{"formula": "4H-SiC", "sg": "P63mc", "case": "Ca on Si's site, 4H polytype, charge -1, spin 1/2, on the quasi-cubic site of Si, about Cs symmetry, nucleus: C with 3 Si at 1.80 to 1.81 Å and 1 Ca at 2.23 Å, 3.76 Å from the atom with the most spin, mean of 2 alike", "xc": "HSE06", "isotropic ¹³C hyperfine coupling constant [MHz]": 3.06, "anisotropic ¹³C HFC A_aniso (A∥ = A_iso + 2A_aniso) [MHz]": 3.82, "local spin population from Voronoi analysis [electrons]": 0.036, "integrated s spin density inside the atomic PAW sphere [electrons]": 0.001, "p-projected spin magnetization within the atom's PAW sphere [electrons]": 0.020}
{"formula": "diamond (C)", "case": "(V_{C}–Al_{C}) defect complex, charge 0, spin 1/2, about Cs symmetry, nucleus: C with 3 C at 1.51 to 1.53 Å and 1 Al at 1.98 Å, 4.04 Å from the atom with the most spin", "xc": "DD-PBE0 on HSE06 geometries", "isotropic ¹³C hyperfine coupling constant [MHz]": 59.4, "anisotropic ¹³C HFC A_aniso (A∥ = A_iso + 2A_aniso) [MHz]": 18.6, "local spin population from Voronoi analysis [electrons]": 0.157}
{"formula": "α-Al₂O₃", "case": "(Zn_{Al}–C_{O}) defect complex, charge +2, spin 1/2, about C1 symmetry, nucleus: C with 2 O at 1.41 to 1.42 Å, 1 Zn at 2.11 Å and 1 Al at 2.18 Å, part of the defect and with the most spin", "xc": "DD-PBE0 on HSE06 geometries", "isotropic ¹³C hyperfine coupling constant [MHz]": 117, "anisotropic ¹³C HFC A_aniso (A∥ = A_iso + 2A_aniso) [MHz]": 72.1, "local spin population from Voronoi analysis [electrons]": 0.614}
{"formula": "monoclinic ZrO₂", "sg": "P2₁/c", "case": "(C_{O}–C_{O}) defect complex, charge -1, spin 1/2, on the O site with 4 Zr at a mean 2.21 Å and the O site with 3 Zr at a mean 2.09 Å, about C1 symmetry, nucleus: C with 1 C at 1.44 Å and 3 Zr at 2.17 to 2.26 Å, part of the defect and with the most spin", "xc": "HSE06", "remark": "this charge is never the stable one", "isotropic ¹³C hyperfine coupling constant [MHz]": 19.4, "anisotropic ¹³C HFC A_aniso (A∥ = A_iso + 2A_aniso) [MHz]": 28.6, "local spin population from Voronoi analysis [electrons]": 0.361, "integrated s spin density inside the atomic PAW sphere [electrons]": 0.008, "p-projected spin magnetization within the atom's PAW sphere [electrons]": 0.154}